{"formula": "WZ InP (10-10) surface", "case": "10.8 Å slab", "experiment": "InP (F-43m): surface energy = 0.86 J/m² ((110) face, fracture surface energy)", "xc": "PBEsol+D3", "remark": "doubtful: it includes the strain energy of another functional's geometry", "surface energy per unit area [J/m²]": 0.72}
{"formula": "Cu", "sg": "Fm-3m", "case": "(110) surface, 5.1 Å film", "experiment": "Cu (Fm-3m): mean surface energy = 1.72 J/m² (solid at melting point)", "xc": "DFT (PBEsol)", "surface energy per unit area [J/m²]": 1.89}
{"formula": "PtF4 (100) surface", "sg": "Fdd2", "case": "7.0 Å slab", "xc": "DFT (PBEsol)", "surface energy per unit area [J/m²]": 0.93}
{"formula": "ScGa2Al3N6 (010) surface", "sg": "C2/m", "case": "13.4 Å slab", "xc": "r2SCAN meta-GGA", "surface energy per unit area [J/m²]": 2.98}